Computed values

HfWV2O8 in Cmm2 was studied in PBEsol+U, where its density of states within about 0.4 eV of the Fermi energy equals 0.271 states/eV per atom, its spin polarization near the Fermi level equals 84.58 % and its max. atomic spin moment m$_s$ equals 1.827 μ_B.